DFT results

HSE06+D3(BJ) gives an isolated sheet of HfZrSe₂Te₂ (Pm, monoclinic) (1 layer thick) (remark: doubtful: this k-mesh is coarse for a metal) an electron affinity of 4.73 eV.
GGA-PBEsol predicts that a CsYbI₃(001) slab (Pnma, orthorhombic) (12.5 Å slab) has an electron affinity of 2.68 eV.
HSE12 predicts that the (100) surface of Ag2CdGeS4 (I-42m) (13.9 Å film) has an electron affinity of 5.01 eV.
HSE06 hybrid DFT gives a thin (101)-oriented layer of LaOBr (thickness ≈ 14 Å, Y substituted for the outermost La) an electron affinity of 1.24 eV.
OFR2 predicts that the (11-20) surface of BaNiO3 (P63mc) (11.2 Å film) has an electron affinity of 3.82 eV.
HSE06 hybrid DFT gives a Ga₃PAs₂(100) slab (C2, monoclinic) (17.8 Å slab) an electron affinity of 3.89 eV.
LAK predicts that a δ-LiAlO₂(110) slab (9.6 Å slab) has an electron affinity of 1.73 eV.
rVV10 predicts that an isolated sheet of Li₂PdI₆ (P-31m, trigonal) (1 layer thick) has an electron affinity of 5.54 eV.
vdW-DF-cx predicts that a sheet of TaMo3ReS10 (Cm) (1 layer) has an electron affinity of 4.73 eV.
MGGAC predicts that an isolated sheet of TeSe₂ (R-3m, rhombohedral) (5-layer) has an electron affinity of 5.11 eV.
OFR2 predicts that an isolated sheet of Sn₄PtS₈Se₂ (Cm, monoclinic) (2-layer) (remark: doubtful: the reference from which the result counts may be unsound) has an electron affinity of 4.79 eV.
r2SCAN meta-GGA gives an isolated sheet of PtSSe (remark: doubtful) an electron affinity of 4.35 eV.
SCAN predicts that a MgAg₂SiTe₄(100) slab (I-42m, tetragonal) (15.7 Å slab) has an electron affinity of 4.91 eV.
r2SCAN meta-GGA predicts that a thin (010)-oriented layer of BeZnS₂ (~12 Å thick ({10-10} of the parent hexagonal lattice)) has an electron affinity of 2.64 eV.
HSE06 hybrid DFT predicts that a Mg₂CdS₂Se(010) slab (Cmc2₁, orthorhombic) (10.7 Å slab) has an electron affinity of 3.41 eV.
vdW-DF gives a B1 SrS(110) slab (6.3 Å slab) an electron affinity of 2.11 eV.